DFT results

compound  symmetry  theory  D(E) averaged from about 0.2 eV below to about 0.2 eV above E_F [states/eV per atom]  average band velocity magnitude at E_F [10⁵ m/s]
YbPt3  Pm-3m, cubic  HSE06  1.666  2.195